Formula; Symmetry; Case; Method; Electron affinity [eV]
AsGaIn₂P₂; I4̄m2; (100) facet, 6.1 Å film; r2SCAN; 4.69
InScSe₃Zn; P2₁/m; (010) facet, 3.9 Å film; HSE06; 3.30
ScIn3GaN5; R3m; (11-20) surface, 5.2 Å film; r²SCAN+rVV10; 4.05
CsTlTeSe2; C2/m; (010) surface, 5.4 Å film; HSE06; 2.33
Cs₃I₅Rb₂; -; (100)-oriented film, about 8 Å thick ({211} on the underlying cubic axes), with Na for the outermost Cs; sX-LDA; 2.26
B₃N₂P; I4̄m2; (100) facet, 8.3 Å film; PBEsol+D3(BJ); 4.59
AgFPoRa; P4/nmm; (100) facet, 7.0 Å film; r2SCAN; 2.23
Be2HgZnSe4; Cm; (010) surface, 9.7 Å film; TASK; 3.25